Compound, Space group, lab value, Method, Calculated bandgap [eV]
AgSbSe, Pnma, -, r2SCAN meta-GGA, 0.18
CuCdGaS₃, C222₁, -, HSE06 hybrid DFT, 1.89
Zr₃AuS, Cmcm, -, HSE06 hybrid DFT, 0.00
CsKSe3, Cmc21, -, DD-RSH-CAM with spin-orbit coupling, 2.41
Ca2PF, I41/amd, -, HSE06 hybrid DFT, 1.84
Ca₃MgO₄, Cmmm, -, HSE06 hybrid DFT, 5.61
beta-hafnium molybdate, -, -, r2SCAN+rVV10, 3.31
BaLuCuS₃, Cmcm, -, HSE06 hybrid DFT, 2.07
GaAl₃P₄, P4̄3m, -, HSE06 hybrid DFT, 2.31
HfSnO₄, P2/c, -, HSE06 hybrid DFT, 5.28
Ca₂GaSbN₄, Pmn2₁, -, HSE06 hybrid DFT, 2.10
InGa3O6, Cm, (In0.25Ga0.75)2O3 (alloy): band gap 4.55 eV (PLD film), r2SCANh, 3.56
AgCu₂SbSe₄, I4̄, -, HSE06 hybrid DFT, 0.00
Mg₅ZnN₄, Pmmn, -, r2SCAN+rVV10, 1.40
CsGaO₂, Fd3̄m, -, HSE06 hybrid DFT, 4.79
Cr₄SiSe₈, F4̄3m, -, HSE06 hybrid DFT, 0.76